First-principles data

PBEsol ΔSCF on r²SCAN+rVV10 geometries predicts that an O atom (in C2H3O2; bonded to C; accepting 2 H bonds from O) of reacted acetic acid (split into C2H3O2 (on Al) and H (on O)) on AlN(0001) with three OH and one H2O per four outermost Al atoms, one on each (coverage 1.00 × 10¹⁴ cm⁻²) (remark: not checked against measurements; the slab has an unscreened polarization field; the surface is metastable, as it has a lower form; other products may be lower) has an O 1s core-electron binding energy shift (ΔCEBE) relative to O bound to C in an isolated AcOH molecule of -1.23 eV.
r²SCAN ΔSCF on r²SCAN+rVV10 geometries predicts that a C atom (bonded to O and Mo, and to Pt of the surface; one of 3 alike) of intact adsorbed Mo(CO)6 on bare (111)-oriented platinum surface (coverage 0.94 × 10¹⁴ cm⁻²) (remark: its lab check passed, but had no case like this; at best metastable, as a reacted form is lower) has a binding energy of the C 1s photoemission line (zero at the Fermi level, calibrated using one measured line) of 285.95 eV.
r²SCAN ΔSCF on HSE06 geometries predicts that an N atom (bonded to 4 Si at 1.75 to 1.93 Å; 2.1 Å from the defect's centre; 4.2 Å into the amorphous Si3N4 from the interface at the N face (000-1) of Al0.25Ga0.75N) at an N vacancy (charge +1; 4.0 Å into the amorphous Si3N4 from the interface at the N face (000-1) of Al0.25Ga0.75N) in a stack of Si3N4 on the polar faces of Al0.25Ga0.75N (remark: atoms' shifts narrowly missed their lab check; one small model of the interface) has a N 1s chemical shift relative to the same atom in the absence of the defect of 1.88 eV.
r²SCAN ΔSCF predicts that an O atom (bonded to 3 Al at 1.75 to 1.84 Å; 2.8 Å from the defect's centre; 3.6 Å into the amorphous Al2O3 from the electrode's outer plane) at interstitial O (2.0 Å into the amorphous Al2O3 from the electrode's outer plane) in a stack of amorphous Al2O3 capacitor with TaN(001) electrodes and 4.8 excess O atoms per nm² (remark: atoms' shifts narrowly missed their lab check; one small model of the interface; the stack has a lower, rebuilt form; includes a wider rearrangement of the stack; atoms move off their sites) has an O 1s chemical shift relative to the same atom in the absence of the defect of 0.64 eV.
PBEsol on r²SCAN+rVV10 geometries predicts that a freestanding (111)-oriented cubic Fm-3m ZrO2 thin film with a thickness of 5 cation layers (HF coverage of 1 per 45 Å² on each side) (remark: not checked against measurements; the film left that phase as it relaxed, and what it became depends on the search) has a surface excess energy per unit area relative to the parent crystal and gaseous HF at 0 K, averaged over both sides of 0.169 J m-2 and a total energy referenced to the bulk monoclinic (P21/c) crystal and isolated HF molecules at T = 0 K of 190.4 meV per cation.
r²SCAN gives grain-boundary S in bcc W, S3 (112)[1-10] symmetric tilt boundary (substitutional at the most open W site, one solute per 0.74 nm²) (remark: this method missed its lab check) an energy change on moving the solute from a substitutional site in bulk W to the segregation site of -0.16 eV.
rev-vdW-DF2 gives the reaction CHC* → C2* + H* on Al/Rh-terminated RhAl(110) precovered with 15.8 Al per nm² (1.01 nm² cell) (remark: not checked against measurements; the surface itself rearranges; an adsorbed state may be short-lived) a reaction energy with each species adsorbed separately of 0.68 eV.
LC-ωPBE-D3(BJ)/SMD//B3LYP-D4 gives the aqueous Ti(OH)3-OTi(OH)3 + HF2⁻ reaction (Ti–O cleavage, TiO2 cluster model) (no explicit water beyond the model, etchant concentration 1 mol·L⁻¹, initial binding of the new group at the metal) (remark: this method missed its lab check; the metal has fewer neighbors than in many solids, so may react far more easily than its film; the metal may hold too few waters; with so few waters the barrier may be far off; ωB97M-V's barriers on metals are below measured ones; forms with a further bridge, which can be much lower, were left out) an activation free energy at 25 °C (largest rise from the reactants or any earlier minimum) of 43.7 kJ/mol and a per-bond log10 TST rate (rate in s⁻¹) for 1 M etchant at T = 25 °C of 5.1.
binary-encounter-Bethe (BEB) theory on G0W0 levels//ωB97X-D3(BJ) gives gaseous InO(OH) (name: hydroxooxoindium) (remark: this method missed its lab check) a peak electron-impact total ionization cross section (TICS) of 8.35 Å².
HSE06 on r²SCAN geometries gives an O atom (neighbours Ga at 1.82 Å (which has 4 O), In at 2.16 Å (5 O), In at 2.19 Å (6 O); 3.47 Å from the defect) at an O vacancy with one H 2.3 Å away (charge +1; as H on metal; the missing O was bonded to 1 In, 1 Ga and 1 Zn; the metals nearest to the vacant site are In at 2.1 Å, Zn at 2.4 Å, Ga at 3.3 Å, In at 3.5 Å and Zn at 3.7 Å) in low-density amorphous InGaZnO4 (5.24 g/cm³) (remark: such values missed their lab check; a learned potential made the glass; includes a lasting rearrangement of the glass; the sign means little, as η is near 1) a ¹⁷O quadrupolar coupling constant C_Q of 4.53 MHz and an EFG asymmetry parameter η of 0.98.
r²SCAN on PBEsol geometries predicts that randomly placed Ar atoms on Al sites in Al (Fm-3m) (2.9 per 100 lattice sites) (remark: many defects may have changed form on relaxing) has an approximate relative contribution of aluminum to the PDOS at E_F of 97 % and an approximate relative contribution of argon to the PDOS at E_F of 3 %.
LDA gives an anatase TiO2 supercell of 16 formula units with 3 V and 1 Li substituting for Ti (most stable ordering identified (P1), optimized at zero stress, undistorted anatase axes labeled so that a ≤ b, single-domain state at 0 K and fixed strain) (remark: the same calculation in r2SCAN+rVV10 missed its lab check; the cell is polar, so this may be a frozen ferroelectric's response) a ⟨ε_s⟩ of 52.1, a static κ along the a axis of 70.8, a b-axis static k value of 58.4 and a total (ionic + electronic) dielectric constant in the c direction of 26.9.
ωB97M-V//ωB97X-D3(BJ) predicts that the gas-phase silylation Sc(Me-amd)Cp2 + SiH4 → Sc(SiH3)Cp2 + HMe-amd (HMe-amd: N,N'-dimethylacetamidine, Me-amd: N,N'-dimethylacetamidinate) (remark: not checked against measurements; the saddle lies below the separated products) has a ΔH‡(298 K) relative to separated reactants on the singlet surface of 124.5 kJ/mol.
r²SCAN+rVV10 predicts that a single Mg adatom on bare anatase TiO2(101) (remark: this method missed its lab check on metal adatoms; the adatom is metastable, as it's lower once it enters or rearranges the surface; it lies within the top layers, so is no ordinary adatom) has a ΔE_ads from the free atom (negative = exothermic) of -3.194 eV.
r²SCAN molecular dynamics predicts that a recoiling O atom in Si2N2O (sinoite structure, axes c < b < a, bonded to 2 Si, 200-atom cell at 0 K, kicked about 3° off the line of one of its bonds, towards that neighbour, 3° from pointing at a bonded neighbour, 84° from the c axis, on a line that passes 0.1 Å from the Si atom 1.6 Å ahead, one trajectory after a recoil of 51.4 eV) (remark: the pseudopotentials are a few % off in the closest collision) has a closest approach between any oxygen atom and any silicon atom in the cell of 0.95 Å and a Si–Si distance of closest approach in the simulation cell of 1.81 Å.
ωB97M-V/C-PCM//B3LYP-D4 predicts that the aqueous oxidation of the Ge-Ge bond of Ge(OH)2-Ge on an edge of a ten-atom cage cut from germanium and capped with H, as on a (100) face (a cluster model of germanium) by H2O2 (1 M etchant, 3 extra explicit solvent waters, competing path to the lowest found, oxidation in multiple steps) (remark: this method missed its lab check; ωB97M-V's barriers for Ge and SiGe are far above those from measured etch rates) has an activation free energy at 25 °C (largest rise from the reactants or any earlier minimum) of 142.1 kJ/mol.